* GaLaPRh2 (#129): DFT (r2SCAN) mean Bader atomic volume of lanthanum 19.8 Å3, mean Bader atomic volume of rhodium 18.6 Å3, mean Bader atomic volume of gallium 15.2 Å3, mean Bader atomic volume of phosphorus 15.9 Å3
* CCa (#123): DFT (r2SCAN) atomic volume 21.6 A^3/atom